Simulation summary

decomposition of surface-bound BH3 to surface-bound BH2 and H on Mo(110) with 10.7 coadsorbed O atoms per nm², 1.12 nm² surface supercell | RPBE//rev-vdW-DF2 (remark: the layer rearranges into a higher form than its reference, and a lower one may exist; the layer rearranges into a lower form than its reference; the layer has a lower arrangement that the search missed; the barrier may be far too high, as the path may not begin at the reactant's lowest pose; the barrier may be too low, as DFT didn't follow the whole path) | Ea,rev (from separately adsorbed products) 1.25 eV
surface reaction HCOOH_ads → CHOH_ads + O_ads on Ru(0001) with 5.9 × 10¹⁴ cm⁻² of preadsorbed CO, 1.02 nm² surface supercell | rev-vdW-DF2 (remark: this method missed its lab check on clean surfaces' barriers; an adsorbed state may be short-lived) | Ea,rev (from separately adsorbed products) 1.44 eV
decomposition of surface-bound ZnCl2 to surface-bound ZnCl and Cl on Rh(111) with 11.9 coadsorbed Zn atoms per nm², 1.01 nm² surface supercell | RPBE//rev-vdW-DF2 (remark: the surface itself rearranges; the layer rearranges into a higher form than its reference, and a lower one may exist) | Ea,rev (from separately adsorbed products) 0.15 eV